DFT results

Within MACE-MPA-0 (machine-learned potential), MgLaZnIn [F-43m, #216] is found to have an atomic volume of 24.4 Å3/atom. Within LDA, Li2HfI6 [R-3, #148] is found to have an atomic volume of 30.8 Å3/atom.